With HSE06 + SOC, we obtain for holes in K2H7P3O9 (P-1) (remark: The holes are so heavy that they may hop rather than move in bands, which the calculation assumes) a Seebeck coefficient S at room temperature and doping concentration 1e+18 cm⁻³ of 727 μV K⁻¹, a Seebeck coefficient S at room temperature and doping concentration 1e+19 cm⁻³ of 529 μV K⁻¹, a Seebeck coefficient S at room temperature and doping concentration 1e+20 cm⁻³ of 330 μV K⁻¹ and a Seebeck coefficient S at room temperature and doping concentration 1e+21 cm⁻³ of 131 μV K⁻¹.
With r²SCAN + SOC, we obtain for holes in K2CdCr2O8·2H2O (P-1) a Seebeck coefficient S at room temperature and doping concentration 1e+18 cm⁻³ of 638 μV K⁻¹, a Seebeck coefficient S at room temperature and doping concentration 1e+19 cm⁻³ of 441 μV K⁻¹, a Seebeck coefficient S at room temperature and doping concentration 1e+20 cm⁻³ of 248 μV K⁻¹ and a Seebeck coefficient S at room temperature and doping concentration 1e+21 cm⁻³ of 88 μV K⁻¹.
Calculations on holes in TiMgF6 (R-3) with r²SCAN + SOC (remark: The holes are so heavy that they may hop rather than move in bands, which the calculation assumes) yield a Seebeck coefficient S at room temperature and doping concentration 1e+18 cm⁻³ of 844 μV K⁻¹, a Seebeck coefficient S at room temperature and doping concentration 1e+19 cm⁻³ of 646 μV K⁻¹, a Seebeck coefficient S at room temperature and doping concentration 1e+20 cm⁻³ of 448 μV K⁻¹ and a Seebeck coefficient S at room temperature and doping concentration 1e+21 cm⁻³ of 254 μV K⁻¹.
With r²SCAN + SOC, we obtain for holes in AgPt2S4 (P2/m) (remark: The undoped crystal's own electrons and holes change the coefficient by 10 μV/K or more up to 10¹⁸ per cm³ at 600 K and up to 10¹⁹ at 900 K, and the second set's often at heavier doping and lower temperature too. Those values, of which some even have their sign reversed, hang on the gap, and on giving electrons and holes the same relaxation time. r2SCAN usually makes a gap too narrow. HSE06 gives these bands a gap of 1.12 eV) a Seebeck coefficient S at room temperature and doping concentration 1e+18 cm⁻³ of 492 μV K⁻¹, a Seebeck coefficient S at room temperature and doping concentration 1e+19 cm⁻³ of 296 μV K⁻¹, a Seebeck coefficient S at room temperature and doping concentration 1e+20 cm⁻³ of 120 μV K⁻¹ and a Seebeck coefficient S at room temperature and doping concentration 1e+21 cm⁻³ of 32 μV K⁻¹.
With HSE06 + SOC, we obtain for electrons in TiO5S (Pnma) a Seebeck coefficient S at room temperature and doping concentration 1e+18 cm⁻³ of -694 μV K⁻¹, a Seebeck coefficient S at room temperature and doping concentration 1e+19 cm⁻³ of -496 μV K⁻¹, a Seebeck coefficient S at room temperature and doping concentration 1e+20 cm⁻³ of -298 μV K⁻¹ and a Seebeck coefficient S at room temperature and doping concentration 1e+21 cm⁻³ of -96 μV K⁻¹.
Calculations on electrons in CdAg2SiO4 (I-4) with HSE06 + SOC yield a Seebeck coefficient S at room temperature and doping concentration 1e+18 cm⁻³ of -359 μV K⁻¹, a Seebeck coefficient S at room temperature and doping concentration 1e+19 cm⁻³ of -173 μV K⁻¹ and a Seebeck coefficient S at room temperature and doping concentration 1e+20 cm⁻³ of -50 μV K⁻¹.
Calculations on electrons in AuNbP2O8 (C2/m) with HSE06 + SOC yield a Seebeck coefficient S at room temperature and doping concentration 1e+18 cm⁻³ of -571 μV K⁻¹, a Seebeck coefficient S at room temperature and doping concentration 1e+19 cm⁻³ of -373 μV K⁻¹, a Seebeck coefficient S at room temperature and doping concentration 1e+20 cm⁻³ of -181 μV K⁻¹ and a Seebeck coefficient S at room temperature and doping concentration 1e+21 cm⁻³ of -79 μV K⁻¹.
Calculations on electrons in CaCd2As2 (P-3m1) with HSE06 + SOC yield a Seebeck coefficient S at room temperature and doping concentration 1e+18 cm⁻³ of -193 μV K⁻¹, a Seebeck coefficient S at room temperature and doping concentration 1e+19 cm⁻³ of -69 μV K⁻¹ and a Seebeck coefficient S at room temperature and doping concentration 1e+20 cm⁻³ of -41 μV K⁻¹.
Calculations on electrons in Mo2WSe2S4 (P3m1) with HSE06 + SOC yield a Seebeck coefficient S at room temperature and doping concentration 1e+18 cm⁻³ of -485 μV K⁻¹, a Seebeck coefficient S at room temperature and doping concentration 1e+19 cm⁻³ of -287 μV K⁻¹, a Seebeck coefficient S at room temperature and doping concentration 1e+20 cm⁻³ of -99 μV K⁻¹ and a Seebeck coefficient S at room temperature and doping concentration 1e+21 cm⁻³ of -42 μV K⁻¹.
Calculations on electrons in Rb2CuTaS4 (Fddd) with HSE06 + SOC yield a Seebeck coefficient S at room temperature and doping concentration 1e+18 cm⁻³ of -690 μV K⁻¹, a Seebeck coefficient S at room temperature and doping concentration 1e+19 cm⁻³ of -492 μV K⁻¹, a Seebeck coefficient S at room temperature and doping concentration 1e+20 cm⁻³ of -292 μV K⁻¹ and a Seebeck coefficient S at room temperature and doping concentration 1e+21 cm⁻³ of -91 μV K⁻¹.
Calculations on electrons in CdCu2SiSe2S2 (C2) with r²SCAN + SOC yield a Seebeck coefficient S at room temperature and doping concentration 1e+18 cm⁻³ of -265 μV K⁻¹, a Seebeck coefficient S at room temperature and doping concentration 1e+19 cm⁻³ of -102 μV K⁻¹ and a Seebeck coefficient S at room temperature and doping concentration 1e+20 cm⁻³ of -29 μV K⁻¹.
With r²SCAN + SOC, we obtain for holes in ordered Mg0.5Zn0.5SO4 (P2_1/c) a Seebeck coefficient S at room temperature and doping concentration 1e+18 cm⁻³ of 781 μV K⁻¹, a Seebeck coefficient S at room temperature and doping concentration 1e+19 cm⁻³ of 582 μV K⁻¹, a Seebeck coefficient S at room temperature and doping concentration 1e+20 cm⁻³ of 385 μV K⁻¹ and a Seebeck coefficient S at room temperature and doping concentration 1e+21 cm⁻³ of 194 μV K⁻¹.
With r²SCAN + SOC, we obtain for holes in Cd4SeS3 (R3m) a Seebeck coefficient S at room temperature and doping concentration 1e+18 cm⁻³ of 452 μV K⁻¹, a Seebeck coefficient S at room temperature and doping concentration 1e+19 cm⁻³ of 256 μV K⁻¹, a Seebeck coefficient S at room temperature and doping concentration 1e+20 cm⁻³ of 86 μV K⁻¹ and a Seebeck coefficient S at room temperature and doping concentration 1e+21 cm⁻³ of 35 μV K⁻¹.
With r²SCAN + SOC, we obtain for electrons in γ-P3N5 a Seebeck coefficient S at room temperature and doping concentration 1e+18 cm⁻³ of -601 μV K⁻¹, a Seebeck coefficient S at room temperature and doping concentration 1e+19 cm⁻³ of -403 μV K⁻¹, a Seebeck coefficient S at room temperature and doping concentration 1e+20 cm⁻³ of -209 μV K⁻¹ and a Seebeck coefficient S at room temperature and doping concentration 1e+21 cm⁻³ of -52 μV K⁻¹.
With HSE06 + SOC, we obtain for holes in SrAu2SnS4 (I222) a Seebeck coefficient S at room temperature and doping concentration 1e+18 cm⁻³ of 438 μV K⁻¹, a Seebeck coefficient S at room temperature and doping concentration 1e+19 cm⁻³ of 244 μV K⁻¹, a Seebeck coefficient S at room temperature and doping concentration 1e+20 cm⁻³ of 84 μV K⁻¹ and a Seebeck coefficient S at room temperature and doping concentration 1e+21 cm⁻³ of 18 μV K⁻¹.
With r²SCAN + SOC, we obtain for holes in gamma-TeO2 (P212121) a Seebeck coefficient S at room temperature and doping concentration 1e+18 cm⁻³ of 697 μV K⁻¹, a Seebeck coefficient S at room temperature and doping concentration 1e+19 cm⁻³ of 499 μV K⁻¹, a Seebeck coefficient S at room temperature and doping concentration 1e+20 cm⁻³ of 302 μV K⁻¹ and a Seebeck coefficient S at room temperature and doping concentration 1e+21 cm⁻³ of 118 μV K⁻¹.
Calculations on electrons in Ga2Ca3As4 (Pnnm) with r²SCAN + SOC (remark: The undoped crystal's own electrons and holes change the coefficient by 10 μV/K or more up to 10¹⁹ per cm³ at 900 K, and the second set's often at heavier doping and lower temperature too. Those values hang on the gap, and on giving electrons and holes the same relaxation time. r2SCAN usually makes a gap too narrow. HSE06 gives these bands a gap of 0.77 eV) yield a Seebeck coefficient S at room temperature and doping concentration 1e+18 cm⁻³ of -280 μV K⁻¹, a Seebeck coefficient S at room temperature and doping concentration 1e+19 cm⁻³ of -174 μV K⁻¹, a Seebeck coefficient S at room temperature and doping concentration 1e+20 cm⁻³ of -118 μV K⁻¹ and a Seebeck coefficient S at room temperature and doping concentration 1e+21 cm⁻³ of -16 μV K⁻¹.
Calculations on holes in Bi2Sr5Te2S6 (P-3m1) with r²SCAN + SOC (remark: The undoped crystal's own electrons and holes change the coefficient by 10 μV/K or more up to 10¹⁸ per cm³ at 600 K and up to 10¹⁹ at 900 K, and the second set's often at heavier doping and lower temperature too. Those values, of which some even have their sign reversed, hang on the gap, and on giving electrons and holes the same relaxation time. r2SCAN usually makes a gap too narrow. HSE06 gives these bands a gap of 0.61 eV) yield a Seebeck coefficient S at room temperature and doping concentration 1e+18 cm⁻³ of 384 μV K⁻¹, a Seebeck coefficient S at room temperature and doping concentration 1e+19 cm⁻³ of 190 μV K⁻¹ and a Seebeck coefficient S at room temperature and doping concentration 1e+20 cm⁻³ of 48 μV K⁻¹.
With HSE06 + SOC, we obtain for holes in YbClF (P4/nmm) (remark: The holes are so heavy that they may hop rather than move in bands, which the calculation assumes) a Seebeck coefficient S at room temperature and doping concentration 1e+18 cm⁻³ of 996 μV K⁻¹, a Seebeck coefficient S at room temperature and doping concentration 1e+19 cm⁻³ of 797 μV K⁻¹, a Seebeck coefficient S at room temperature and doping concentration 1e+20 cm⁻³ of 599 μV K⁻¹ and a Seebeck coefficient S at room temperature and doping concentration 1e+21 cm⁻³ of 400 μV K⁻¹.
Calculations on electrons in BaGa2(P2O7)2 (P-1) with r²SCAN + SOC yield a Seebeck coefficient S at room temperature and doping concentration 1e+18 cm⁻³ of -412 μV K⁻¹, a Seebeck coefficient S at room temperature and doping concentration 1e+19 cm⁻³ of -220 μV K⁻¹ and a Seebeck coefficient S at room temperature and doping concentration 1e+20 cm⁻³ of -72 μV K⁻¹.
With r²SCAN + SOC, we obtain for electrons in hexagonal antiperovskite Ba3SbN (remark: The undoped crystal's own electrons and holes change the coefficient by 10 μV/K or more up to 10¹⁸ per cm³ at 900 K, and the second set's often at heavier doping and lower temperature too. Those values hang on the gap, and on giving electrons and holes the same relaxation time. r2SCAN usually makes a gap too narrow. HSE06 gives these bands a gap of 1.30 eV) a Seebeck coefficient S at room temperature and doping concentration 1e+18 cm⁻³ of -444 μV K⁻¹, a Seebeck coefficient S at room temperature and doping concentration 1e+19 cm⁻³ of -254 μV K⁻¹, a Seebeck coefficient S at room temperature and doping concentration 1e+20 cm⁻³ of -101 μV K⁻¹ and a Seebeck coefficient S at room temperature and doping concentration 1e+21 cm⁻³ of -43 μV K⁻¹.
With r²SCAN + SOC, we obtain for electrons in Ca2InSbO6 (P21/c) a Seebeck coefficient S at room temperature and doping concentration 1e+18 cm⁻³ of -381 μV K⁻¹, a Seebeck coefficient S at room temperature and doping concentration 1e+19 cm⁻³ of -193 μV K⁻¹ and a Seebeck coefficient S at room temperature and doping concentration 1e+20 cm⁻³ of -59 μV K⁻¹.
With HSE06 + SOC, we obtain for holes in BaSrTe2 (R-3m) a Seebeck coefficient S at room temperature and doping concentration 1e+18 cm⁻³ of 460 μV K⁻¹, a Seebeck coefficient S at room temperature and doping concentration 1e+19 cm⁻³ of 268 μV K⁻¹, a Seebeck coefficient S at room temperature and doping concentration 1e+20 cm⁻³ of 107 μV K⁻¹ and a Seebeck coefficient S at room temperature and doping concentration 1e+21 cm⁻³ of 30 μV K⁻¹.
Calculations on holes in InCaF5 (C2/c) with r²SCAN + SOC (remark: The holes are so heavy that they may hop rather than move in bands, which the calculation assumes) yield a Seebeck coefficient S at room temperature and doping concentration 1e+18 cm⁻³ of 749 μV K⁻¹, a Seebeck coefficient S at room temperature and doping concentration 1e+19 cm⁻³ of 551 μV K⁻¹, a Seebeck coefficient S at room temperature and doping concentration 1e+20 cm⁻³ of 354 μV K⁻¹ and a Seebeck coefficient S at room temperature and doping concentration 1e+21 cm⁻³ of 171 μV K⁻¹.
Calculations on electrons in Ba2GeTe2S2 (P2_1/m) with HSE06 + SOC yield a Seebeck coefficient S at room temperature and doping concentration 1e+18 cm⁻³ of -447 μV K⁻¹, a Seebeck coefficient S at room temperature and doping concentration 1e+19 cm⁻³ of -254 μV K⁻¹, a Seebeck coefficient S at room temperature and doping concentration 1e+20 cm⁻³ of -102 μV K⁻¹ and a Seebeck coefficient S at room temperature and doping concentration 1e+21 cm⁻³ of -26 μV K⁻¹.
Calculations on electrons in Na5P3O10 (C2/c) with r²SCAN + SOC yield a Seebeck coefficient S at room temperature and doping concentration 1e+18 cm⁻³ of -408 μV K⁻¹, a Seebeck coefficient S at room temperature and doping concentration 1e+19 cm⁻³ of -217 μV K⁻¹ and a Seebeck coefficient S at room temperature and doping concentration 1e+20 cm⁻³ of -71 μV K⁻¹.
Calculations on electrons in Bi3O7As (R3m) with r²SCAN + SOC yield a Seebeck coefficient S at room temperature and doping concentration 1e+18 cm⁻³ of -618 μV K⁻¹, a Seebeck coefficient S at room temperature and doping concentration 1e+19 cm⁻³ of -421 μV K⁻¹, a Seebeck coefficient S at room temperature and doping concentration 1e+20 cm⁻³ of -231 μV K⁻¹ and a Seebeck coefficient S at room temperature and doping concentration 1e+21 cm⁻³ of -68 μV K⁻¹.
With r²SCAN + SOC, we obtain for holes in InAsTe3 (P2_1/m) (remark: The undoped crystal's own electrons and holes change the coefficient by 10 μV/K or more up to 10²⁰ per cm³ at 300 K, up to 10²¹ at 600 K and up to 10²¹ at 900 K, and the second set's often at heavier doping and lower temperature too. Those values, of which some even have their sign reversed, hang on the overlap, and on giving electrons and holes the same relaxation time. r2SCAN can close a real gap. HSE06 gives these bands a gap of 0.09 eV) a Seebeck coefficient S at room temperature and doping concentration 1e+18 cm⁻³ of 15 μV K⁻¹, a Seebeck coefficient S at room temperature and doping concentration 1e+19 cm⁻³ of 35 μV K⁻¹, a Seebeck coefficient S at room temperature and doping concentration 1e+20 cm⁻³ of 118 μV K⁻¹ and a Seebeck coefficient S at room temperature and doping concentration 1e+21 cm⁻³ of 67 μV K⁻¹.
With r²SCAN + SOC, we obtain for electrons in Ga2BiOF7 (Imm2) a Seebeck coefficient S at room temperature and doping concentration 1e+18 cm⁻³ of -668 μV K⁻¹, a Seebeck coefficient S at room temperature and doping concentration 1e+19 cm⁻³ of -470 μV K⁻¹, a Seebeck coefficient S at room temperature and doping concentration 1e+20 cm⁻³ of -278 μV K⁻¹ and a Seebeck coefficient S at room temperature and doping concentration 1e+21 cm⁻³ of -112 μV K⁻¹.
With HSE06 + SOC, we obtain for electrons in L12 ZrPt3 (Pm-3m) a Seebeck coefficient S at room temperature and doping concentration 1e+18 cm⁻³ of -7 μV K⁻¹, a Seebeck coefficient S at room temperature and doping concentration 1e+19 cm⁻³ of -8 μV K⁻¹, a Seebeck coefficient S at room temperature and doping concentration 1e+20 cm⁻³ of -6 μV K⁻¹ and a Seebeck coefficient S at room temperature and doping concentration 1e+21 cm⁻³ of -11 μV K⁻¹.
With HSE06 + SOC, we obtain for holes in Ga5As3S3 (Pmm2) a Seebeck coefficient S at room temperature and doping concentration 1e+18 cm⁻³ of 438 μV K⁻¹, a Seebeck coefficient S at room temperature and doping concentration 1e+19 cm⁻³ of 240 μV K⁻¹ and a Seebeck coefficient S at room temperature and doping concentration 1e+20 cm⁻³ of 60 μV K⁻¹.
Calculations on electrons in Ba2Si3O8 (P2_1/c) with r²SCAN + SOC yield a Seebeck coefficient S at room temperature and doping concentration 1e+18 cm⁻³ of -398 μV K⁻¹, a Seebeck coefficient S at room temperature and doping concentration 1e+19 cm⁻³ of -208 μV K⁻¹ and a Seebeck coefficient S at room temperature and doping concentration 1e+20 cm⁻³ of -70 μV K⁻¹.